Formula & Space group & Theory & Remark & Result \\
\hline
NbTaS3Se & P3m1 & DFT-HSE06 & doubtful: it includes the strain energy of another functional's geometry & formation energy -1.07 eV per atom \\
SrMgAu2Zn2 & P-3m1 & OFR2 & - & density of states within about 0.2 eV of the Fermi level 0.398 states/eV per atom \\